{"compound": "ZnZrTa", "space_group": "Cmme", "method": "DFT-LDA", "D(E) averaged from about 0.2 eV below to about 0.2 eV above E_F [states/eV per atom]": 0.879}
{"compound": "HfTaNbCu", "space_group": "F-43m", "method": "WC", "D(E) averaged from about 0.2 eV below to about 0.2 eV above E_F [states/eV per atom]": 0.823, "Fermi velocity averaged over the Fermi surface [10⁵ m/s]": 3.609}
{"compound": "Sr4ZnTl", "space_group": "P4/mmm", "method": "r2SCAN meta-GGA", "D(E) averaged from about 0.2 eV below to about 0.2 eV above E_F [states/eV per atom]": 0.766}
{"compound": "TiAgGa2", "space_group": "P4/mmm", "system": "on the lattice of ZrAgGa2", "method": "r2SCAN meta-GGA", "D(E) averaged from about 0.2 eV below to about 0.2 eV above E_F [states/eV per atom]": 0.465, "Fermi velocity averaged over the Fermi surface [10⁵ m/s]": 4.818}
{"compound": "HfW", "space_group": "Fd-3m", "method": "optB88-vdW", "D(E) averaged from about 0.2 eV below to about 0.2 eV above E_F [states/eV per atom]": 1.155, "Fermi velocity averaged over the Fermi surface [10⁵ m/s]": 5.304}
{"compound": "La2Ir2Ni", "space_group": "Immm", "system": "+4.5% equibiaxial strain in (001)", "method": "r²SCAN+rVV10", "D(E) averaged from about 0.2 eV below to about 0.2 eV above E_F [states/eV per atom]": 0.491, "E_strain [meV per atom]": 53.96, "mean in-plane normal stress in the tension-positive convention [GPa]": 8.671}
{"compound": "LaNi2As2", "space_group": "I4/mmm", "system": "+1.5% biaxial strain in the (001) plane, other dimensions held", "method": "DFT (PBEsol)", "D(E) averaged from about 0.2 eV below to about 0.2 eV above E_F [states/eV per atom]": 0.443, "E_strain [meV per atom]": 6.412, "mean in-plane normal stress in the tension-positive convention [GPa]": 3.884}
{"compound": "NiAs-type TiSe", "space_group": "P63/mmc", "system": "+2% biaxial strain in the (11-20) plane, other dimensions held", "method": "HSE06 hybrid DFT", "D(E) averaged from about 0.2 eV below to about 0.2 eV above E_F [states/eV per atom]": 0.335, "E_strain [meV per atom]": 12.00, "mean in-plane normal stress in the tension-positive convention [GPa]": 5.738}
{"compound": "MnRh2Al", "space_group": "Fm-3m", "method": "HISS", "D(E) averaged from about 0.2 eV below to about 0.2 eV above E_F [states/eV per atom]": 0.204, "spin polarization near E_F [%]": -20.12, "maximum atom-resolved spin moment [μ_B]": 4.280}
{"compound": "BP", "space_group": "Fm-3m", "method": "DFT (PBEsol)", "D(E) averaged from about 0.2 eV below to about 0.2 eV above E_F [states/eV per atom]": 0.375, "Fermi velocity averaged over the Fermi surface [10⁵ m/s]": 10.93, "relative energy vs. the sphalerite-type polymorph [meV per atom]": 982.8}
{"compound": "ErZnAsO", "space_group": "R-3m", "system": "at the lattice parameters of LaZnAsO", "method": "r2SCAN meta-GGA", "D(E) averaged from about 0.2 eV below to about 0.2 eV above E_F [states/eV per atom]": 1.388, "spin polarization near E_F [%]": -95.03, "maximum atom-resolved spin moment [μ_B]": 2.837}
{"compound": "VSe4", "space_group": "P4/mcc", "method": "r2SCAN meta-GGA", "D(E) averaged from about 0.2 eV below to about 0.2 eV above E_F [states/eV per atom]": 0.313}